DFT results

Crystal & Space group & System & Method & Electronic density of states near the Fermi level (within about 0.4 eV) [states/eV per atom] \\
\hline
Cd2 Zn25 & P1 & middle pair & HSEsol & 0.182 \\